DFT results

compound; system; method; remark; activation energy from the adsorbed state [eV]; energy of the transition state above the separated reactants [eV]; reverse activation barrier Ea(rev) [eV]; overall barrier height, largest energy difference between any state and a later, higher one [eV]
H-terminated Si(001)-(2×1) apart from the reaction site, with one subsurface Ge atom directly below the reaction site; reaction Si2H6(g) → SiH3* + SiH3* (dissociative adsorption) at the two atoms of one dimer (bare Si and bare Si), surface cell area 2.36 nm²; RPBE//r2SCAN+rVV10; r2SCAN+rVV10 missed its lab check on barriers; 0.70; 0.85; 2.73; 0.85